DFT (PBEsol) run on diamond-cubic Ge (Fd-3m), (001) surface, 10.0 Å film, hydrogen-capped finished: electron affinity = 3.62 eV
DFT (PBE) run on AlAsInP (R3m), (11-20) surface plane, d_slab = 8.2 Å finished: electron affinity = 3.95 eV